{"formula": "ordered Sr0.25Ca0.75Se2", "sg": "P2", "xc": "HSE06", "energy of mixing from SrSe2 and CaSe2 in the C2/c structure [meV/atom]": 3.830}